Simulation summary

formula  symmetry  system  theory  separation between the titanium atom and each of its 3 nearest carbon atoms [Å]  force constant k of the Ti–C stretch (3 nearest C atoms) [eV/Å²]  interatomic distance r(Ti–C) to the 4th closest C atom [Å]  k_stretch(Ti–C) for the 4th nearest C [eV/Å²]
4H-silicon carbide  No. 186  substitutional Ti impurity at the Si site, 4H, Si(k) site, neutral charge state  r²SCAN  2.00  12.3  2.02  10.8